DFT results

Task: estimate the revPBE result for a neutral V(Br) center in Sr4SiIBr3 in P-43m (36-atom supercell, referenced to the pure elements) (remark: doubtful: it includes the strain energy of another functional's geometry).
Answer: defect formation enthalpy ΔHf 3.30 eV

Q: What does SevenNet-l3i5 (machine-learned potential) give for the (0001) surface of MgAl2 in P-3m1 (14.3 Å film)?
A: The surface energy is 0.82 J/m².

Q: What does GGA-PBEsol give for a neutral V(N) center in CuAu-ordered Ga0.5Al0.5N in P-4m2 (supercell of 32 atoms)?
A: The total spin magnetic moment of the cell is 0.926 μ_B and the largest on-site spin moment is 0.056 μ_B.

Q: What does GGA-PBEsol give for Ge11Si in P3m1?
A: The bulk modulus is 70 GPa.